First-principles data

With BEEF-vdW on rescaled rev-vdW-DF2 geometries, we obtain for N diffusion into the Co/Si-terminated CoSi(100) surface (1.3 N atoms per nm², from the lowest-energy adsorption site to the lowest-energy subsurface site at depth ≤ 2.15 Å) (remark: not checked against measurements) a ZPE-uncorrected overall barrier of 2.30 eV.

Calculations on an As vacancy near the interface of Al2O3 on cation-terminated In0.5Ga0.5As(001) (4.9 Å into the In0.5Ga0.5As from interface 1, the upper cation-terminated (001) face of In0.5Ga0.5As against Al2O3, at a site bonded to 2 Ga + 2 In, Fermi level at the VBM of In0.5Ga0.5As, against grey As) with HISS (remark: one site in one model; the defect moves or rebonds away from this site; not checked against measurements) yield a defect formation energy in charge state -3 of 7.03 eV.

Calculations on the As-for-Si substitution at an undercoordinated Si site (three Si–N back bonds, one dangling bond) near the interface in SiO<sub>2</sub>-capped Si<sub>3</sub>N<sub>4</sub> (6.8 Å into the a-Si<sub>3</sub>N<sub>4</sub> from interface 1) with r2SCAN (remark: one site in one model; the same calculation in HSE06 missed its lab check) yield a 0/-2 CTL referenced to the VBM of amorphous Si<sub>3</sub>N<sub>4</sub> of 2.46 eV.

Calculations on structurally amorphous Ru<sub>54</sub>Al<sub>36</sub>O<sub>10</sub> (quenched from the melt) with PBEsol (remark: its elements have begun to separate, so it may depend on the cell's size; a learned potential made the glass) yield a DOS(E<sub>F</sub>) of 0.68 states/(eV atom).

With PBE0-D3(BJ)//ωB97X-D3(BJ), we obtain for the gas-phase dissociation La(OEt)3 → La(OEt)2 + OEt (remark: not checked against measurements; a structure keeps a stray imaginary mode) a bond dissociation energy D_0 of 4.36 eV.

Calculations on F in an interstitial position (F<sub>i</sub>) in paraguanajuatite (Bi<sub>2</sub>Se<sub>3</sub>) with r2SCAN+rVV10 with HSE06 band edges (remark: a lower state may be missing; this method missed its lab check) yield a highest stable charge q of 1 e and a lowest charge state that is stable of -1 e.

With optB86b-vdW, we obtain for bilayer HfS<sub>2</sub> in antiparallel alignment as it slides from the AbC AcB to the AbC BaC configuration (stacking sequence read from the bottom up, capital letters denote anions) (remark: not checked against measurements) a maximum interlayer shear stress of 249 MPa.

Calculations on interstitial Al in wurtzite AlN [P63mc] (charge +3, Cs symmetry, local vibrational mode: the highest of 2, mostly of atoms other than the defect's Al) with r2SCAN (remark: may lie within the host's longitudinal optical band) yield a mode localization by kinetic energy fraction on the more weakly participating of 2 Al neighbors 2.40 Å from the defect's Al of 0.03.

With HSE06 on r2SCAN+rVV10 geometries, we obtain for polar o-HfO<sub>2</sub> (Pca21) with 12.5% Y on the cation sublattice in adjacent-site clusters and 3.12% compensating vacancies on the O sublattice (stress-free Hf<sub>28</sub>Y<sub>4</sub>O<sub>62</sub> supercell, uniform ferroelectric switching through the tetragonal phase) a calculated band gap E<sub>g</sub> (at the transition state) of 5.81 eV.

With r2SCAN+rVV10, we obtain for the reaction O-Ge(OMe)3* + Te(SiMe3)2 → O-Ge(OMe)2(Te(SiMe3))* + SiMe3(OMe) (ligand swap with a co-reactant; following O-H* + Ge(OMe)4 → O-Ge(OMe)3* + MeOH; the grafted Ge is bonded to one O of the surface) on low-cristobalite SiO<sub>2</sub>(101) carrying 4.9 single (Q³) SiOH groups per 100 Å² (1.63 nm² surface cell) a saddle-point distance R(Ge···Te) of the bond formed in the reaction of 2.66 angstrom, a saddle-point distance R(Si···O) of the bond formed in the reaction of 2.04 angstrom, a saddle-point distance R(Te···Si) of the bond broken in the reaction of 2.74 angstrom and a saddle-point distance R(Ge···O) of the bond broken in the reaction of 1.96 angstrom.

With r2SCAN, we obtain for Pmc21 MgZnO<sub>2</sub> doped with 1.3×10^21 cm^-3 Mo on Zn sites (6.25% substitution) (ordered alloy, periodic array of neutral dopants, at the undoped r2SCAN lattice, site symmetry 1, no spin-orbit coupling) (remark: not checked against measurements; another form is close in energy, and other methods may prefer it; dopant states pin the Fermi level, so the carrier count is an estimate) a Mo d-band center (minority spin, in the conduction band) relative to the valence band maximum of 5.17 eV, an E<sub>min</sub> − E<sub>VBM</sub> of the minority-spin Mo d level in the conduction band of 4.73 eV, a maximum energy of the minority-spin Mo d level within the conduction band above the VBM of 5.91 eV, a minority-spin Mo d-level occupancy in the CB of 0.0 % and a Mo-projected weight of the minority-spin Mo d level within the conduction band of 65 %.

Calculations on the gas-phase protolysis Ti(N(CH3)2)2Cl2 + HCOOH → Ti(N(CH3)2)2(HCOO)Cl + HCl with PW6B95-D3(BJ)//ωB97X-D3(BJ) (remark: the same calculation in ωB97M-V missed its lab check on activation energies; the saddle lies below the separated products; a lower saddle may exist) yield an activation enthalpy at 298 K relative to the separated reactants on the singlet surface of 2.9 kJ mol⁻¹.

Calculations on a Ge–Hf defect pair (GeY–HfY) in cubic Y<sub>2</sub>O<sub>3</sub> (lowest-energy configuration for each charge state) with r2SCAN (remark: the supercell may bias an open shell's anisotropy; not checked against measurements) yield a min. slope of formation energy vs. (001) biaxial tensile strain across orientational variants of the defect, q = -1, E<sub>F</sub> = VBM of -67 meV/%, a largest (most positive) strain derivative of the formation energy among defect orientations, (001) biaxial tension, charge state -1, Fermi level at the valence band maximum of 57 meV/%, a dE_f/dε for uniaxial stress ∥ [110] (ε > 0 in tension, q = -1, E<sub>F</sub> = E<sub>VBM</sub>, min. over orientations) of -54 meV/% and a max. dE_f/dε over orientations (uniaxial stress ∥ [110], tensile ε > 0, q = -1, E<sub>F</sub> = E<sub>VBM</sub>) of 68 meV/%.

With r2SCAN+rVV10, we obtain for the reaction Si-O + H2 → Si-H + H-O of one molecule with one Si-O bond in Al<sub>2</sub>SiO<sub>5</sub> in non-crystalline form (attack on the Si of one SiO4 unit, at a 1.61 Å bond selected for a low-lying product, leaving O shared by 1 Si and 1 Al at an angle of 113°) (remark: this method missed its lab check on reaction energies; a learned potential made the glass; other bonds change too; the search is unsure in glasses with a metal) a reaction Gibbs energy at 25 °C and 1 bar partial pressure of each gas of 1.00 eV, a reaction Gibbs energy at 400 °C and 1 bar partial pressure of each gas of 1.44 eV and a reaction Gibbs energy at 900 °C and 1 bar partial pressure of each gas of 2.03 eV.

Calculations on a lone Mg adatom at a square-microfaceted A step on Ir(111) with r2SCAN+rVV10 yield an energy at the lower step edge relative to the terrace of -1.141 eV.

Calculations on Gd on Al's site in Al8SbAs7 [F-43m] (an ordered alloy, on the 16e site with 4 As neighbours at a mean 2.48 Å) with DD-RSH-CAM yield a nearest-neighbour distance d<sub>NN</sub> of Gd (neighbour: As), charge 0 of 2.76 angstrom and an off-center distance of the Gd dopant, charge state 0 of 0.09 angstrom.

Calculations on an O atom (bonded to 1 In and 2 Ga; 3.68 Å from the defect) at interstitial H (charge -1; as H on metal; nearest metals Ga at 1.8 Å, In at 2.0 Å, In at 2.7 Å, Ga at 3.2 Å and In at 3.4 Å) in non-crystalline In-Ga oxide of metal composition In:Ga = 1:2 with HSE06 on r2SCAN geometries (remark: such values missed their lab check; a learned potential made the glass; usually not the lowest form at this charge) yield a ¹⁷O quadrupole coupling C_Q (eQV_zz/h) of 5.83 MHz.

With r2SCAN+rVV10, we obtain for SiH2(NEt2)2 adsorbed on bare rutile SnO2(110) (molecular adsorption, coverage 0.58 nm⁻²) (remark: at best metastable, as a reacted form is lower in r2SCAN+rVV10) a surface deformation energy of 0.22 eV, a distortion energy of the adsorbate, E<sub>dist</sub>,ads of 0.58 eV, an interaction energy between the distorted adsorbate and distorted surface of -2.78 eV and a non-local dispersion part of the adsorption energy of -0.77 eV.

With r2SCAN, we obtain for the oxygen vacancy near the interface between Al<sub>2</sub>O<sub>3</sub> and In-terminated InP(001) (5.8 Å into the amorphous Al2O3 from interface 1, the upper cation-terminated (001) face of InP against Al2O3, at a site bonded to 3 Al) (remark: one site in one model; shallow levels aren't counted; a nearby site is lower; a lower state of another sort isn't counted; a lower structure may be missing) a charge state with the lowest formation energy at every Fermi level in the InP gap of 2 e.

Calculations on a ferroelectric o-phase (Pca21) HfO<sub>2</sub> (001) layer between two grounded Ti-terminated TiN (111) contacts (8 cation planes thick, rock-salt TiN strained to fit the film, abrupt single-domain model, polarization counted from cubic fluorite, with 1 O added for each outermost cation at its top interface, polarized toward the top interface) with TASK on r2SCAN+rVV10 geometries (remark: not checked against measurements) yield an out-of-plane electric field in the film (negative when opposite to the polarization) of -2.1 MV/cm.

With ωB97M-V//r2SCAN+rVV10, we obtain for the ligand transfer F* + In(CH3)3 → CH3* + InF(CH3)2, which hands CH3 to a top Al atom (originally bonded to 5 F) on α-AlF<sub>3</sub>(01-12) (CN = 5 site) (surface unit cell of 1.92 nm²) (remark: r2SCAN+rVV10 missed its lab check on barriers; a lower path may exist) an E<sub>a</sub> from the adsorbed state of 0.46 eV, a TS energy relative to separated reactants of -1.31 eV, a transition-state energy relative to the adsorbed products of 0.00 eV and an overall barrier height with desorption, max(E<sub>j</sub> − E<sub>i</sub>) for state j after state i of 3.30 eV.

Calculations on As-site N at a perfect (undissociated) screw dislocation in cubic GaAs [F-43m] (Burgers vector 1/2⟨110⟩, line along ⟨110⟩, core structure: glide set, reconstructed with a double period, one defect per 16.0 Å of line) with r2SCAN (remark: this method missed its lab check in Si) yield a binding energy to the dislocation (positive = attractive) at a Fermi level 0.14 eV above the VBM of 0.54 eV and a binding energy to the dislocation (positive = attractive) at a Fermi level 0.79 eV above the VBM of 1.10 eV.

With r2SCAN+rVV10, we obtain for a wurtzite-structured ZnO(0001) thin film with nitrogen-terminated MoN(0001) top and bottom electrodes shorted together (8 cation planes thick, NiAs-type MoN strained to fit the film, abrupt single-domain model, at the interface that the polarization points toward) (remark: not checked against measurements; an electrode reconstructed) an interfacial Zn–N contact density (Zn in the film, N in the electrode) of 11.1 per nm², a length of the shortest contact between zinc in the film and nitrogen in the electrode of 2.07 angstrom, a mean contact distance d(Zn_film–N_electrode) of 2.08 angstrom, an interfacial Zn–Mo contact density (Zn in the film, Mo in the electrode) of 11.1 per nm², a length of the shortest contact between zinc in the film and molybdenum in the electrode of 3.28 angstrom and a mean contact distance d(Zn_film–Mo_electrode) of 3.28 angstrom.

With DD-PBE0 on HSE06 geometries, we obtain for a N–Si defect pair (NO–SiAl) in theta-Al<sub>2</sub>O<sub>3</sub> (charge +1, spin 1/2, on the Al site with 4 O at a mean 1.77 Å and the O site with 3 Al at a mean 1.79 Å, about C1 symmetry, nucleus: N with 1 Si at 1.72 Å and 2 Al at 1.86 to 1.97 Å, part of the defect and with the most spin) an isotropic hyperfine parameter A<sub>iso</sub> of ¹⁴N of 29.1 MHz, a ¹⁴N anisotropic hyperfine constant b (A∥ = a + 2b) of 40.5 MHz, a ¹⁴N quadrupole coupling constant e²qQ/h of 5.10 MHz and a site spin magnetisation (Voronoi-cell integration) of 0.849 electrons.

Calculations on TiBr<sub>4</sub>* dissociation to TiBr<sub>3</sub>* and Br* on CH<sub>3</sub>-precovered (8.8 nm⁻²), Si-terminated C54-TiSi<sub>2</sub>(111) (1.36 nm² surface supercell) with harmonic transition-state theory on RPBE//rev-vdW-DF2 (remark: the surface itself rearranges; the layer rearranges into a higher form than its reference, and a lower one may exist; may include a further rebuilding of the surface; may be too fast, as any rise to the separated fragments isn't counted; the reactant is unbound in this method, so this means little) yield a log10(k<sub>1</sub>/s⁻¹), forward step, T = 200 °C of -13.5, a log10(k<sub>1</sub>/s⁻¹), forward step, T = 300 °C of -9.1 and a log10(k<sub>1</sub>/s⁻¹), forward step, T = 400 °C of -6.0.

With harmonic transition-state theory on r2SCAN+rVV10//rev-vdW-DF2, we obtain for bond cleavage in Ta(CH<sub>3</sub>)<sub>2</sub>(NH<sub>2</sub>)Cl<sub>2</sub>* yielding Ta(CH<sub>3</sub>)<sub>2</sub>(NH)Cl<sub>2</sub>* + H* on ε-TaN(10-11) terminated by N atoms (remark: the same calculation in rev-vdW-DF2 missed its lab check on barriers; a bond is so stretched that an adsorbate may be little more than its pieces; the barrier may be far too high, as the path may not begin at the reactant's lowest pose) a log10(k<sub>1</sub>/s⁻¹), forward step, T = 200 °C of 0.4, a log10(k<sub>1</sub>/s⁻¹), forward step, T = 300 °C of 2.9 and a log10(k<sub>1</sub>/s⁻¹), forward step, T = 400 °C of 4.7.

With PBEsol on HSE06 geometries, we obtain for an In–Li defect pair (InGa–LiGa) in GaN (charge -1, spin 1/2, about Cs symmetry, nucleus: Ga with 4 N at 1.93 to 1.96 Å, 1.94 Å from the atom with the most spin, mean of 2 alike) a ⁶⁹Ga quadrupolar coupling constant C<sub>Q</sub> of 13.6 MHz and a site spin magnetisation (Voronoi-cell integration) of -0.001 electrons.

With r2SCAN, we obtain for In-site-doped In<sub>2</sub>O<sub>3</sub> (Ia-3) with [Si]/([Si] + [In]) = 1.56% (4.8×10²⁰ cm⁻³) (periodic dopant array (neutral), site among 6 O, lattice not relaxed for doping (undoped r2SCAN), site symmetry -3) (remark: the same calculation in HSE06 missed its lab check; another form is close in energy, and other methods may prefer it) a relative SOC correction to m<sub>opt</sub> for the undoped host with rigid bands at the same electron concentration n of 0.0 %.

Calculations on a Sc–Cu defect pair (Sc<sub>Hf</sub>–Cu<sub>i</sub>) in m-HfO<sub>2</sub> (charge 0, atom: Sc with 7 O at 2.06 to 2.40 Å and 1 Cu at 2.44 Å, part of the defect) with r2SCAN yield a ground-state q<sub>Bader</sub>(Sc) of 2.05 e.

Calculations on an O vacancy near the interface of an amorphous SiO<sub>2</sub> layer on a MoS<sub>2</sub> monolayer (8.0 Å into the amorphous SiO2 from interface 1, total charge 0, reaction: Si-Si + H2O → Si-OH + H-Si) with r2SCAN+rVV10 + harmonic transition-state theory (remark: one path at one site in one model; may include a change elsewhere in the stack; only H's modes are counted, with one too many at the saddle; no tunnelling; not checked against measurements) yield a forward kinetic isotope effect, k<sub>H</sub>/k<sub>D</sub>, at 125 °C of 1.6, a forward kinetic isotope effect, k<sub>H</sub>/k<sub>D</sub>, at 400 °C of 1.3, a ratio of reverse rate constants for H and D, k<sub>r</sub>(H)/k<sub>r</sub>(D), at 125 °C of 0.9 and a ratio of reverse rate constants for H and D, k<sub>r</sub>(H)/k<sub>r</sub>(D), at 400 °C of 0.9.

Calculations on free-standing monolayer h-BN with a Stone-Wales defect and one adsorbed Sr atom (adsorption from the upper side, 72 sheet atoms per supercell) with r2SCAN+rVV10 (remark: the atom heals the defect) yield a top filled electronic level, measured from the vacuum level on the side where the atom sits of -3.63 eV and an energy of the lowest unoccupied state referenced to the atom-side vacuum level of -1.44 eV.

Calculations on the first transition state in the aqueous cleavage of the Sn-O bond of Sn(OH)3-OGa(OH)2(H2O) (a cluster model of an oxide of In, Ga, Zn or Sn, such as IGZO or ITO) by oxalic acid (3 further explicit waters, etchant at 1 mol/L, a path on which the metal first binds the new group; at this point: Sn-O forms) with ωB97M-V/SMD//B3LYP-D4 yield a Wiberg index for the partially formed Sn-O bond of 0.06.